First-principles data

Calculations on substitutional Hf on the In site (site 2 of 2) in In3Te4 in #166 (1/12 substitution) with r2SCAN+rVV10 yield an energy of substitution of -0.96 eV.
Calculations on a neutral Sc vacancy (11-fold site) in SbSc5Sn2 in #140 (32-atom supercell, referenced to the pure elements) with HSE06 hybrid DFT (remark: doubtful: it includes the strain energy of another functional's geometry) yield a formation enthalpy of 1.50 eV.
With r2SCAN meta-GGA, we obtain for InNSc2 in #63 a density of states N(E) averaged over approximately EF ± 0.4 eV of 0.525 states/eV per atom.
With DFT (PBEsol), we obtain for PdPtSi in #62 a density of states N(E) averaged over approximately EF ± 0.4 eV of 0.187 states/eV per atom.